DFT results

1. Be-doped GaAs (10^20.65 cm⁻³) grown at 900 °C with an anion share of 0.7: HSE (33% exact exchange) defect energies in mass action (remark: in holes, at the solubility limit) common logarithm of the doping limit per cubic centimetre 19.91